Formula & Space group & Theory & Result \\
\hline
EuPtSn & Pnma & DFT-r2SCAN & abs(P(E$_F$)) 44 % \\
CaCrO$_3$ & Pnma & DFT-HSE06 & formation energy per atom -2.43 eV per atom \\